## non-crystalline InGaZnO4 formed by cooling at 3 kelvin per picosecond, In atom (bonded to 6 O; 3.42 Å from the defect) at interstitial H (charge -1; as H on metal; nearest metals Zn at 1.8 Å, In at 2.0 Å, Zn at 2.1 Å, Ga at 3.1 Å and Ga at 3.4 Å)
DFT-r2SCAN results
remark: such values missed their lab check, which had only other elements; a learned potential made the glass; usually not the lowest form at this charge; includes a lasting rearrangement of the glass
¹¹⁵In nuclear quadrupole coupling constant (C_Q): 102 MHz
η (EFG): 0.86